vacancy-compensated antipolar Pbca-ZrO$_{2}$ (6.25 cation% Gd, 6.25 cation% Sc, 3.12% of O sites vacant) (stress-free, Zr$_{28}$Gd$_{2}$Sc$_{2}$O$_{62}$ SQS supercell, one configuration) was studied in PBEsol (remark: not checked against measurements; a more distorted form of the stress-free polar phase is lower), where its energy above the polar orthorhombic phase (Pca2_1) equals -4.0 meV per formula unit.

Within r2SCAN+rVV10, Yb-doped m-Hf$_{0.5}$Zr$_{0.5}$O$_{2}$ (P21/c), 12.5 cat% Yb, with 3.12% compensating O vacancies (stress-free, Hf$_{14}$Zr$_{14}$Yb$_{4}$O$_{62}$ SQS supercell, one configuration) (remark: not checked against measurements) is found to have an energy above the polar orthorhombic phase (Pca2_1) of -16.8 meV per formula unit.

Within r2SCAN, HfO$_{2}$ (Pbcn, SG 60) with cobalt at 9.38% of cation sites, charge neutrality being kept by oxygen vacancies at 4.69% of oxygen sites (stress-free, Hf$_{29}$Co$_{3}$O$_{61}$ SQS supercell, one configuration) (remark: not checked against measurements) is found to have an energy above the polar orthorhombic phase (Pca2_1) of 80.3 meV per formula unit.

Within PBEsol, m-Hf$_{0.5}$Zr$_{0.5}$O$_{2}$ (space group P21/c) with substitutional La at 3.12% and Y at 3.12% of cation sites plus charge-compensating vacancies at 1.56% of O sites (stress-free, Hf$_{15}$Zr$_{15}$LaYO$_{63}$ SQS supercell, one configuration) (remark: not checked against measurements) is found to have an energy above the polar orthorhombic phase (Pca2_1) of -37.2 meV per formula unit.